Calculated properties

formula & case & functional & remark & result \\
\hline
(2×1)-reconstructed Ge(100) surface with each dimer atom capped by a single Cl & etch step (*Ge)2(*GeCl)GeCl + HF(g) → (*Ge)2GeClF + *GeHCl (HF breaking the Ge-Ge dimer bond), 1.28 nm² supercell & r2SCAN+rVV10 & not checked against measurements & adsorption energy before reaction (negative if bound) -0.36 eV \\
clean TiN(100) & reaction AlEt3 → AlEt2* + Et* (dissociative adsorption), surface cell area 1.16 nm² & RPBE//r2SCAN+rVV10 & not checked against measurements & adsorption energy before reaction (negative if bound) -0.06 eV; reaction energy (from the separated reactants to the product) 1.12 eV; reaction energy (from the separated reactants to the product, at the best site found) 0.70 eV \\
bare GaP(110) & etch step CH2F2(g) → CH2F (on 1 P) + F (on 1 Ga) (CH2F2 breaking its C-F bond), 1.25 nm² cell & RPBE//r2SCAN+rVV10 & not checked against measurements & adsorption energy before reaction (negative if bound) 0.10 eV; reaction energy (from the separated reactants to the product) -0.68 eV \\
α-cristobalite SiO2(101) with 4.9 single silanols per nm² & reaction O-Fe(C5H5)* + H2 → O-FeH* + CpH (co-reactant's ligand exchange; following O-H* + FeCp2 → O-Fe(C5H5)* + CpH; the grafted Fe is bonded to one O and one OH of the surface), 1.63 nm² cell & ωB97M-V//r2SCAN+rVV10 & not checked against measurements & adsorption energy before reaction (negative if bound) -0.05 eV; reaction energy (from the separated reactants to the separated products) 1.14 eV; reaction energy (from the separated reactants to the adsorbed products, before desorption) 0.50 eV; desorption energy of the gaseous product 0.64 eV \\
β-Si3N4(0001) with 6.0 NH2 and 6.0 NH per nm² & reaction N-H* + Cu(hfac)(vtms) → N-Cu(vtms)* + Hhfac (first ligand exchange; vtms = vinyltrimethylsilane), 1.50 nm² cell & RPBE//r2SCAN+rVV10 & not checked against measurements & adsorption energy before reaction (negative if bound) 0.56 eV; reaction energy (from the separated reactants to the separated products) 1.60 eV; reaction energy (from the separated reactants to the separated products, at the best site found) 1.91 eV; reaction energy (from the separated reactants to the adsorbed products, before desorption) 2.01 eV; desorption energy of the gaseous product -0.42 eV \\
Cl/Si$_{0.5}$Ge$_{0.5}$(100)-(2×1) at a coverage of one Cl on each dimer atom & etch step (*GeCl)(*Si)2SiCl + HCl(g) → (*GeCl)(*Si)SiCl2 + *SiH (HCl breaking the Si-Si back bond), central Si, starting bonds to Cl/Si/Si/Ge = 2.05/2.34/2.36/2.47 Å, dissociation of the 2.36 Å bond, 1.22 nm² per cell & rev-vdW-DF2//r2SCAN+rVV10 & not checked against measurements; one random arrangement of the alloy & adsorption energy before reaction (negative if bound) -0.15 eV; reaction energy (from the separated reactants to the product) -0.08 eV \\
diamond(100)-(2×1):H, one H on each dimer atom & etch step (*C)2(*CH)CH + Cl(g) → (*C)2(*CH)C• + HCl(g) (Cl• taking H), surface unit cell of 1.01 nm² & RPBE//r2SCAN+rVV10 & not checked against measurements; the gas has taken charge in one state, which semilocal DFT tends to put too low; without the halogen atom's spin-orbit coupling & adsorption energy before reaction (negative if bound) -0.75 eV \\
adsorbate-free m-HfO$_{2}$(001) & etch step *HfCl + HCl(g) → *HfCl-Cl + H (on 1 O), where Cl is shared with Hf (HCl splitting its H-Cl bond; once the site has reacted with 1 HCl), surface unit cell of 1.06 nm² & RPBE//r2SCAN+rVV10 & not checked against measurements; the surface is metastable, as it has a lower form & adsorption energy before reaction (negative if bound) 0.19 eV; reaction energy (from the separated reactants to the product) -0.16 eV \\